Simulation summary

formula	space group	system	functional	remark	result
CNTi$_2$	I4$_1$/amd, No. 141	H$_{\mathrm{i}}$ center, energetically preferred site, H with 1 neighboring C, referenced to H$_2$ gas	PBEsol on rescaled r2SCAN geometries	not checked against measurements	solution energy (without zero-point energy) 1.41 eV; solution energy (with zero-point energy from r2SCAN) 1.59 eV
Al$_3$Ni$_2$	P$\bar{3}$m1, No. 164	H bound to the Al vacancy, lowest-energy Al site, H coordinated by 1 Ni, vacancy formation energy included, H referenced to H$_2$ gas and Al to the pure element	r2SCAN+rVV10 on rescaled r2SCAN geometries	not checked against measurements	solution energy (without zero-point energy) 2.81 eV; solution energy (with zero-point energy from r2SCAN) 2.82 eV
TiSi$_2$ (titanium disilicide)	Fddd, No. 70	Ga$_{\mathrm{Ti}}$ center	PBEsol on r2SCAN geometries	not checked against measurements	solution energy (against bulk Ga and bulk Ti) 3.84 eV
N$_3$Ta$_4$	I4/mmm, No. 139	Al$_{\mathrm{i}}$ center, ordered alloy	PBEsol on r2SCAN geometries	not checked against measurements	solution energy (against bulk Al) 5.76 eV
CuAl2	I4/mcm	Ni on Cu's site, rich limits set by the pure elements or spontaneous vacancies, ignoring other compounds	DFT (r2SCAN)	not checked against measurements	solution energy (Cu-rich, Ni from bulk Ni) -0.92 eV; solution energy (Al-rich, Ni from bulk Ni) -1.39 eV
Li interstitial in amorphous SiBCN with an H content of 8%	-	charge q = +1, E$_F$ − E$_{VBM}$ = E$_g$/2, mean of the per-cell minimum-energy sites	PBEsol on r2SCAN geometries	not checked against measurements; the glass is a bond-switching model; the guest binds to a flaw of the glass in some cells; the glass settled further in some cells	solution energy (against bulk Li) -1.53 eV; solution energy (against a free Li atom) -3.21 eV
W (tungsten)	Im$\bar{3}$m, No. 229	S$_{\mathrm{i}}$ center, minimum-energy position, CN = 6 (S–W), via dissociation of H$_2$S into dissolved S and free H$_2$	r2SCAN+rVV10 on rescaled r2SCAN geometries	not checked against measurements	solution energy (without zero-point energy) 6.21 eV; solution energy (with zero-point energy from r2SCAN) 6.16 eV
interstitial Ru in p-OSG (SiCOH), CH3/Si = 2/3	-	charge state q = 0, lowest-energy site per supercell, averaged over supercells	DFT (r2SCAN)	not checked against measurements; the glass is a bond-switching model	solution energy (against bulk Ru) 4.28 eV; solution energy (against a free Ru atom) -1.99 eV
WN	Pm-3m	Ag on W's site, rich limits set by the pure elements or spontaneous vacancies, ignoring other compounds	optB86b-vdW on r2SCAN geometries	not checked against measurements	solution energy (W-rich, Ag from bulk Ag) 4.59 eV; solution energy (N-rich, Ag from bulk Ag) 3.50 eV
Si$_{36}$N$_{22}$C$_{28}$H$_{54}$ model of a-SiCN:H at 39 at% H	-	one triplet O2 molecule, min.-energy site, 1 cell, d(center–nearest atom) = 2.19 Å in pristine glass, min. contact d(O···H) = 2.48 Å	rev-vdW-DF2 on r2SCAN+rVV10 geometries	not checked against measurements; the glass is a bond-switching model; the search can miss sites where the gas takes an electron or reacts	solution energy (from the free gas, negative if bound) -0.18 eV
WC (tungsten carbide)	P$\bar{6}$m2, No. 187	Ni$_{\mathrm{i}}$ center	PBEsol on r2SCAN geometries	not checked against measurements	solution energy (against bulk Ni) 5.39 eV
CoSi$_2$ (cobalt disilicide)	Fm$\bar{3}$m, No. 225	Ni$_{\mathrm{Si}}$ center, rich conditions defined by equilibrium with the elemental solids or by vacancy formation energies falling to zero, other intermetallic or compound phases disregarded	PBEsol on r2SCAN geometries	not checked against measurements	solution energy (Co-rich, Ni from bulk Ni) 0.41 eV; solution energy (Si-rich, Ni from bulk Ni) 1.27 eV
additional tungsten atom in the amorphous Cu$_{50}$Ta$_{50}$ matrix	-	initial guess: largest voids, structure relaxed, mean across sites	DFT (r2SCAN)	not checked against measurements; a learned potential made the glass	solution energy (against bulk W) 1.26 eV; solution energy at the easiest hop's saddle (against bulk W) 2.60 eV
interstitial Zn in a-SiN:H with 20 at.% H	-	charge q = +2, E$_F$ − E$_{VBM}$ = E$_g$/2, mean of the per-cell minimum-energy sites	PBEsol on r2SCAN geometries	not checked against measurements; the glass is a bond-switching model; the guest binds to a flaw of the glass in some cells	solution energy (against bulk Zn) 2.04 eV; solution energy (against a free Zn atom) 0.46 eV
ZrB$_2$ (zirconium diboride)	P6/mmm, No. 191	W$_{\mathrm{i}}$ center	RPBE on r2SCAN geometries	not checked against measurements; may not be converged with the cell's size; it pushes an atom of B off its site	solution energy (against bulk W) 12.19 eV
amorphous Si$_{40}$O$_{70}$ cell representing SiOₓ at x = 1.75	-	one Ar atom, min.-energy site, 1 cell, d(center–nearest atom) = 3.25 Å in pristine glass, min. contact d(Ar···O) = 3.28 Å	r2SCAN+rVV10	not checked against measurements; the glass is a bond-switching model	solution energy (from the free gas, negative if bound) -0.26 eV; zero-point correction to the solution energy 0.01 eV